Within r²SCAN, a Zn atom (bonded to 4 O at 1.92 to 2.22 Å) in low-density amorphous InGaZnO₄ (5.53 g/cm³) (quenched, defect-free, sample ID 2) (remark: such values missed their lab check; a learned potential made the glass) is found to have a ⁶⁷Zn quadrupole coupling C_Q (eQV_zz/h) of -26.2 MHz and an electric field gradient asymmetry parameter of 0.81.